| crystal | symmetry | system | method | cell volume per atom [Å^3/atom] |
|---|---|---|---|---|
| Al4P3Sb | Amm2 | -1% uniaxial strain along [100] | r²SCAN | 22.4 |
| Zn₅HgS₂Te₄ | P3m1, #156 | - | r²SCAN | 26.5 |
| MgAg2Cu | I4/mmm | +1.2% biaxial strain in the (110) plane | vdW-DF3-opt1 | 15.9 |
| MoNi₅ | Cmmm, #65 | - | r²SCAN | 11.2 |